Computed values

PBE gives the (110) surface plane of MgCO₃ (Pnma, no. 62) (7.0 Å film) an electron affinity of 2.70 eV.
HSEsol gives the (11-20) surface of InGaSb2 (P3m1) (8.9 Å film) an electron affinity of 3.74 eV.
HSE06@PBE gives the (110) surface plane of B2 CsCl (17.3 Å film) an electron affinity of 0.76 eV.
LDA predicts that the (110) surface plane of zinc-blende CuCl (F4̄3m, no. 216) (5.6 Å film) has an electron affinity of 4.14 eV.
optB88-vdW gives the (010) surface plane of MgZnO₂ (Pmc2₁, no. 26) (16.8 Å film) an electron affinity of 3.22 eV.
SCAN predicts that the (0001) surface of hexagonal Na3Sb (P63/mmc) (19.1 Å film) has an electron affinity of 1.95 eV. When Na3Sb (P63/mmc) is measured, the electron affinity is 2.1 eV.
PBE+D3(BJ) gives a free-standing 2D crystal of SiP₂ (Pbam, no. 55) (1 layer) an electron affinity of 4.13 eV.
HSEsol predicts that the (101̄0) surface plane of NiAs-type MgTe (7.3 Å film) has an electron affinity of 3.98 eV.
PBE gives the (110) surface of PbSnO2 (Imma) (3.9 Å film) an electron affinity of 3.36 eV.
optB88-vdW gives a free-standing 2D crystal of HfZrSnSe₆ (P312, no. 149) (2 layers) an electron affinity of 5.90 eV.
PBEsol gives the (110) surface plane of orthorhombic tridymite (SiO₂) (C222₁, no. 20) (13.1 Å film) an electron affinity of 4.83 eV. In the lab, SiO2 (phase not stated) shows an electron affinity of 0.9 eV.
PBEsol gives the (001) surface plane of Al₄GeO₈ (C2/m, no. 12) (7.6 Å film) an electron affinity of 4.80 eV.
r2SCAN predicts that the (010) surface of Al5InN6 (C2/m) (8.9 Å film) has an electron affinity of 4.01 eV.
rev-vdW-DF2 gives Cr substituting for W in a sheet of MoWSe4 (25% Cr) (remark: doubtful) an electron affinity of 4.20 eV.
PBE gives the (100) surface of GaAlAs2 (Pmn21) (6.1 Å film) an electron affinity of 4.83 eV.
r2SCAN predicts that the (112̄0) surface plane of La₃ScGe₃ (P6̄m2, no. 187) (9.4 Å film) has an electron affinity of 2.97 eV.
LDA gives the (112̄0) surface plane of Zn₄SSe₂Te (P3m1, no. 156) (8.0 Å film) an electron affinity of 3.66 eV.
PBEsol gives the (010) surface plane of InGa₂P₂As (Cm, no. 8) (4.0 Å film) an electron affinity of 3.71 eV.
AM05 predicts that the (101̄0) surface plane of TiSiC₂ (P6₃mc, no. 186) (13.8 Å film) has an electron affinity of 3.15 eV.
PBEsol gives the (110) surface plane of zinc-blende AlP (11.6 Å film) an electron affinity of 4.59 eV.
PBEsol predicts that the (112̄0) surface plane of InAl₄P₅ (R3m, no. 160) (7.8 Å film) has an electron affinity of 4.37 eV.
PBE gives the (0001) surface of α-quartz GeO2 (P3221) (11.3 Å film) an electron affinity of 5.01 eV.
PBE gives the (010) surface plane of CdZnTe₂ (Cm, no. 8) (11.1 Å film) an electron affinity of 3.70 eV.
r2SCAN predicts that the (100) surface plane of Pb₂SSe (P4/nmm, no. 129) (6.4 Å film) has an electron affinity of 3.83 eV.
PBE gives the (010) surface of Ge2Sb2Te5 (Cm) (6.1 Å film) an electron affinity of 3.80 eV.
r2SCAN gives a sheet of AlGaSeS (remark: doubtful) an electron affinity of 3.69 eV.
HSE06 predicts that the (112̄0) surface plane of ZnHgSeTe (R3m, no. 160) (6.4 Å film) has an electron affinity of 3.82 eV.
PBE+D3(BJ) predicts that a free-standing 2D crystal of PbCdTe₂ (R3m, no. 160) (3 layers) (remark: doubtful) has an electron affinity of 4.78 eV.
PBE predicts that the (112̄0) surface plane of Ge₅SiC₂ (P3m1, no. 156) (9.0 Å film) has an electron affinity of 4.33 eV.
r2SCAN gives a free-standing 2D crystal of Ga₂SeS (remark: doubtful) an electron affinity of 3.74 eV.
PBE gives the (100) surface plane of Sr₂ZrTiO₆ (I4/m, no. 87) (5.7 Å film) an electron affinity of 1.84 eV.
LDA predicts that the (100) surface of LiC (Immm) (5.4 Å film) has an electron affinity of 2.88 eV.